First-principles data

SiO2 on the polar faces of 4H-SiC (model 4), C atom (bonded to 3 Si at 1.88 to 1.90 Å and 1 P at 1.89 Å; bonded to the added P; 1.3 Å into the 4H-SiC from the interface at the Si face (0001) of 4H-SiC) at a C dangling bond (backed by three C, a C on a Si site of the top layer) with P in place of the C (charge 0; 0.6 Å into the 4H-SiC from the interface at the Si face (0001) of 4H-SiC) in a stack by HSE06 (remark: one small model of the interface) => carbon partial atomic charge (IAO scheme, ground state) -1.00 e
rupture of the Si–N linkage upon HF2⁻ attack on Si(NHSiH3)2(NH2)–NHSiH3 (a molecular model of silicon nitride) in aqueous media, 3 further explicit waters, etchant at 1 mol/L, associative path by ωB97M-V/SMD//B3LYP-D4 (remark: this method missed its lab check; the change with temperature is unreliable; probably overstates the barrier, as another protonated group would leave first; ωB97M-V's Si-N barriers are far below those from measured etch rates) => lg(k/s⁻¹) per bond from Eyring theory at 80 °C and c(etchant) = 1 mol/L 0.9
reaction Ti(CH3)(NH2)Cp2* + H* → Ti(NH2)Cp2* + CH4* on N/Ti-terminated TiN(100) by r2SCAN+rVV10//rev-vdW-DF2 (remark: the same calculation in rev-vdW-DF2 missed its lab check) => barrier height from the separately adsorbed reactants 0.89 eV
reaction Co(Cp)* → Co(cyclo[CCHCHCHCH])* + H* on Co/Si-terminated CoSi2(110) by rev-vdW-DF2 (remark: this method missed its lab check) => forward barrier E_a,fwd, referenced to the adsorbed reactant 1.02 eV
the transition state of the gas-phase protolysis Ta(CH3O)2Cl3 + CH3OH → Ta(CH3O)3Cl2 + HCl, singlet path by ωB97X-D3(BJ) => magnitude of the imaginary wavenumber 241 1/cm, Hirshfeld fragment charge (first reactant) 0.00 e
the reaction Ti(CH3)2* + H* → Ti(CH3)* + CH4* on Si/Ti-terminated C54-TiSi2(131) (axes a < b < c) by rev-vdW-DF2 (remark: the saddle is only one stage's, and another may be higher; DFT didn't follow the whole path) => Ti-C bond length in the transition state (breaking bond) 2.41 angstrom, forming C-H bond distance at the TS 1.48 angstrom, magnitude of the imaginary vibrational wavenumber at the saddle point, slab kept rigid 1120 1/cm, q_ads(TS), net Bader charge 0.17 e, ZPE correction to the forward barrier -0.02 eV
gaseous PtH2, name: platinum dihydride by G0W0@ωB97X-D3(BJ)//ωB97X-D3(BJ) (remark: not checked against measurements) => binding energy of occupied level 1 counted down from the HOMO, degenerate levels counted once 8.8 eV, binding energy of occupied level 2 counted down from the HOMO, degenerate levels counted once 9.8 eV, binding energy of occupied level 3 counted down from the HOMO, degenerate levels counted once 10.5 eV, binding energy of occupied level 4 counted down from the HOMO, degenerate levels counted once 13.5 eV, binding energy of occupied level 5 counted down from the HOMO, degenerate levels counted once 13.5 eV
P42/nmc-phase Hf0.5Zr0.5O2 whose cation sites are 12.5% La and whose O sites are 3.12% vacant, the vacancies compensating the dopant, clamped to the polar phase's (001) plane at 0% biaxial strain, in its own lowest orientation, one quasi-random Hf14Zr14La4O62 cell by r2SCAN+rVV10 (remark: the tetragonal cell is distorted, and is tetragonal only on average) => mean in-plane stress (tensile positive) 1.8 GPa
GaSb in F-43m, Cd on Ga's site at the Ga core of the 90° Shockley partial, Burgers vector 1/6⟨112⟩, line along ⟨110⟩, glide plane (111), core structure: glide set, with the double-period reconstruction, one defect per 17.3 Å of line by dielectric-dependent r2SCAN hybrid on r2SCAN geometries (remark: the same calculation in r2SCAN missed its lab check in Si; includes the potential of a charged line, which depends on the cell; an electronic state is unsure) => defect–dislocation binding energy for q = -1, positive for attraction 0.17 eV
baddeleyite-type hafnium oxide, Lu at the Hf position, charge +1, spin 1, about C1 symmetry, nucleus: Hf with 7 O at 2.05 to 2.19 Å, 3.84 Å from the atom with the most spin by r2SCAN on HSE06 geometries (remark: a lower, rearranged state exists; the isotropic part lacks core polarization) => A_iso(¹⁷⁷Hf) -10.1 MHz, dipolar ¹⁷⁷Hf hyperfine coupling constant T (A∥ = a_iso + 2T) 0.31 MHz
silicon, S-As pair (S_Si–As_Si), charge 0, spin 1/2, about Cs symmetry, nucleus: Si with 4 Si at 2.35 to 2.36 Å, 3.84 Å from the atom with the most spin, mean of 2 alike by HSE06 (remark: the cell is far too small for this state; the isotropic part lacks core polarization) => isotropic hyperfine constant a(²⁹Si) -19.7 MHz, anisotropic part b of the silicon-29 hyperfine interaction (where A∥ = a + 2b) -0.67 MHz
zirconium disilicide in Cmcm, S trapped at a vacancy of Zr, S next to 2 Si and 5 Zr, host Si displaced off the lattice sites, including the vacancy's formation, S taken from H2S with release of H2, removed Zr referred to the pure element by r2SCAN+rVV10 on rescaled r2SCAN geometries (remark: not checked against measurements) => solution energy E_sol excluding zero-point energy 4.53 eV, impurity solution energy after r2SCAN zero-point correction 4.44 eV
NbP in I41md, free-standing 1.09 nm thick (112) film, 10 atomic layers, unlike faces with the top one Nb-terminated, with 3.4 H atoms/nm² adsorbed in an ordered layer on the top face, 300 K, current along [11-1] by PBEsol on rescaled r2SCAN geometries (remark: not checked against measurements; functionals differ widely on its moments) => ballistic conductance per unit width G/W 2.52 G₀/nm, ballistic electrical conductance divided by cross-section area 0.180 ×10¹⁵ S/m², ballistic conductance per unit area relative to bulk 4.69, conductivity relative to bulk at the same constant relaxation time 2.68, ballistic conductance relative to the clean film along the same crystal direction 1.06
reaction H2* → 2 H* on Ru(10-15) precovered with 1.8 dmpd per nm², 1.69 nm² cell, dmpd: 2,4-dimethylpentadienyl by r2SCAN+rVV10//rev-vdW-DF2 (remark: the same calculation in rev-vdW-DF2 missed its lab check on clean surfaces' barriers; the top lies below the separated reactants or products) => reverse activation energy relative to the separately adsorbed products 0.84 eV
indium zinc oxide (amorphous, 1 In per 3 Zn), O atom (bonded to 4 Zn; 3.17 Å from the defect) at an O vacancy with one H 2.2 Å away (charge -1; as H on metal; the missing O was bonded to 1 In and 3 Zn; the metals nearest to the vacant site are Zn at 1.6 Å, In at 1.9 Å, Zn at 2.1 Å, Zn at 2.2 Å and Zn at 3.2 Å) by HSE06 on r2SCAN geometries (remark: such values missed their lab check; a learned potential made the glass; the structure isn't a minimum in HSE06; it may ionize in a larger cell; metals trap two of the electrons, and in HSE06 such forms are almost never as stable as charge +1) => electric quadrupole coupling constant C_Q of the O-17 nucleus 3.26 MHz
amorphous In-Ga-Zn-O (In:Ga:Zn = 4:1:1), O atom (bonded to 3 In at 2.07 to 2.25 Å), defect-free, quenched sample 6 by r2SCAN with semicore states (remark: such values missed their lab check; a learned potential made the glass; the sign means little, as η is near 1) => electric quadrupole coupling constant C_Q of the O-17 nucleus 3.03 MHz
α-alumina, Y-C pair (Y_Al–C_O), charge +1, spin 1/2, about C1 symmetry, nucleus: Al with 6 O at 1.84 to 1.97 Å, 2.88 Å from the atom with the most spin by PBEsol on HSE06 geometries (remark: a lower, rearranged state exists; the isotropic part lacks core polarization) => a_iso(²⁷Al) 22.5 MHz, ²⁷Al anisotropic hyperfine constant b (A∥ = a + 2b) 1.87 MHz
silver in Fm-3m, dissolved Sb by PBEsol on r2SCAN geometries (remark: the same calculation in r2SCAN missed its lab check on differences between solutes) => activation energy for vacancy-mediated diffusion at equilibrium, referenced to the most stable site 1.60 eV
a-InGaZnO4 with 6.9 surface OH sites per nm², band of the bend of OH bonded to Ga and In (mixed with the scissor of SiH2 bonded to two O; the 2nd highest in wavenumber of 5 such; one mode per cell) at the reacting site after the step O-SiH2(NEt2)* + H2O → O-SiH2(OH)* + HNEt2 (earlier: SiH2(NEt2)2 binds at O-H and loses NEt2 as HNEt2), 1.2 nm² cell by PBEsol (remark: not checked against measurements; one small patch, and a learned potential made the glass; the product may have lower forms) => integrated IR absorption intensity per cell, polarised along the surface normal 0.0 km/mol
hydroxylated (-111) face of monoclinic-phase ZrO2 bearing 4.5 bridging OH groups per square nanometer, Cl atom (bonded to 2 F, and to O of the surface) of intact adsorbed ClF3, coverage 0.75 per nm² by r2SCAN+rVV10 (remark: at best metastable, as a reacted form is lower) => length of the shortest chlorine–fluorine bond 1.75 angstrom, Cl-F bond length (max) 1.76 angstrom, Cl(adsorbate)-O(surface) bond distance 1.91 angstrom, perpendicular height above the outermost heavy atom of the adsorbate-free substrate 1.0 angstrom
reaction Ni(iPr-dad)2(g) + 10 CH3CH(CH3)OH(g) → Ni(s) + 10 CH3C(CH3)O(g) + 4 HCN(g) + 12 CH4(g), iPr-dad: 1,4-diisopropyl-1,4-diazabutadiene by ωB97M(2) with measured sublimation enthalpies (remark: the same calculation in ωB97M-V missed its lab check) => ΔH_rxn(298 K) 2.07 eV
interstitial H in amorphous In-Sn-Zn oxide (In:Sn:Zn = 1:1:1) by r2SCAN + transition-state theory (remark: a learned potential made the glass; the activation energy is too high, to judge by measurements on In-Ga-Zn oxides) => σ(E_a) of the defect diffusivity across samples, q = +1, T = 100–400 °C 0.15 eV
(2×2)-O_fcc/Ir(111) at θ_O = 0.25, Cl atom (in C2H6ClSi; bonded to Si, and to Ir of the surface) of reacted SiMe2Cl2 (split into C2H6ClSi (on Ir and O) and Cl (on Ir)), coverage 0.98 per nm² by PBEsol ΔSCF on r2SCAN+rVV10 geometries (remark: its lab check passed, but had no case like this; other products may be lower) => BE(Cl 2p3/2) relative to the Fermi edge with single-line experimental calibration 199.04 eV
4H-silicon carbide, C-Mg pair (C_i–Mg_Si), 4H polytype, charge -2, on the Si site with 4 C at 1.88 to 1.89 Å and the C site with 4 Si at 1.88 to 1.90 Å, atom: Si with 5 C at 1.85 to 1.94 Å, 1.9 Å from the defect by r2SCAN ΔSCF (remark: such values missed their lab check; the frozen core may make Si's shifts 10 to 20% too large) => Si 2p BE shift referenced to the same crystallographic site in the pristine host -1.10 eV, Si 2p XPS chemical shift vs. the mean of all silicon sites in the defect-free crystal -1.08 eV, Si 2p initial-state CLS vs. the equivalent site in defect-free bulk -1.02 eV, screening contribution to the Si 2p binding-energy shift with respect to the corresponding site in the pristine crystal -0.08 eV
amorphous In-Ga-Zn-O (In:Ga:Zn = 2:3:1), O atom (bonded to 2 Ga; 1.59 Å from the defect) at interstitial H (charge +1; as a hydroxyl; nearest metals Ga at 2.5 Å, In at 2.6 Å, Zn at 2.7 Å, In at 2.8 Å and Ga at 2.8 Å) by HSE06 on r2SCAN geometries (remark: such values missed their lab check; a learned potential made the glass) => electric quadrupole coupling constant C_Q of the O-17 nucleus 3.96 MHz
gallium zinc oxide (amorphous, 2 Ga per 1 Zn), O atom (neighbours Ga at 1.88 Å (which has 4 O), Ga at 1.92 Å (4 O), Zn at 2.05 Å (4 O), Zn at 2.11 Å (4 O)), defect-free, quenched sample 6, 1 eV broadening, energy scale calibrated to ZnO's measured peak by r2SCAN with half a core hole (remark: such values missed their lab check; a learned potential made the glass) => E_onset (O K-edge, σ = 0.25 Mb) 533.05 eV, O K-edge XAS centroid (528–548 eV) 539.23 eV, O K-edge absorption peak energy (single peak) 539.0 eV
GaAl3P4 in P-43m, Ag at the Al position, an ordered alloy by DD-RSH-CAM => d_min(Ag–P), q = -2 2.47 angstrom, off-center distance of the Ag dopant, charge state -2 0.01 angstrom
reaction of H3O⁺(aq) with the InAs model cluster In(OH)2(H2O)-AsH2 that hydrolyzes the In–As bond, 6 further explicit waters, etchant at 1 mol/L, hydrolysis by LC-ωPBE-D3(BJ)/SMD//B3LYP-D4 (remark: this method missed its lab check; includes the metal's uptake of water; the metal may hold too few waters) => relative Gibbs energy of the pre-reactive complex (25 °C, separated reactants as zero) -45.0 kJ/mol, ΔG_TS1 relative to infinitely separated reactants (transfer of 3 H), 25 °C 29.2 kJ/mol, Gibbs energy of the reaction intermediate referenced to the infinitely separated reactants (bond still intact, nothing newly coordinated to the metal except water, 25 °C) -24.6 kJ/mol, product-complex free energy at 25 °C, referenced to the free reactants -17.7 kJ/mol
reaction Pt(Cp)* → Pt(cyclo[CCHCHCHCH])* + H* on Pt(111) by harmonic transition-state theory on optB88-vdW//rev-vdW-DF2 (remark: the same calculation in rev-vdW-DF2 missed its lab check on barriers; an adsorbate's ring lies on the surface, and has nearly left its metal; the barrier may be too low, as DFT didn't follow the whole path) => log10 k_b (s⁻¹ per site, unit coverages) at 300 °C 9.2
oxidative attack of H2O2 on the Ge–Si bond of the Ge(SiH3)(OH)2–SiH3 cluster model of SiGe in water, 6 further explicit waters, etchant at 1 mol/L, multistep oxidation by r2SCAN-D4/SMD//B3LYP-D4 (remark: this method missed its lab check; no saddle was found, so a constrained structure stands in for it) => free energy of the third transition state (Ge-Si bond breaking) with respect to the isolated reactants at 25 °C 59.0 kJ/mol
α-cristobalite SiO2(101) slab bearing 4.9 single silanols (≡Si-OH) per square nanometer of surface, band of the O-H stretch of hydrogen-bonded OH bonded to Si (one mode per cell) at the reacting site after the step O-HfCl3* + H2S → O-HfCl2(SH)* + HCl (earlier: HfCl4 binds at O-H and loses Cl as HCl), 1.6 nm² cell by rev-vdW-DF2 (remark: the product may have lower forms) => average length of the stretching bonds 0.993 angstrom
wurtzite-type ZnO(10-10), clean surface, ligand transfer O* + SOF2 → O-SOF* + F*, which hands F to a top Zn atom (originally bonded to 3 O), 1.34 nm² cell by r2SCAN+rVV10 (remark: not checked against measurements) => E_ads before reaction (negative = bound) -0.96 eV, reaction energy ΔE_r from the isolated reactants to the product -2.21 eV